DFT results

WC run on mercury telluride (No. 194), at 1 GPa finished: N(E) within ~0.2 eV of EF = 0.512 states/eV per atom
DFT (LDA) run on PdIrSr (No. 74), on the lattice of SrIrNi finished: N(E) within ~0.2 eV of EF = 0.582 states/eV per atom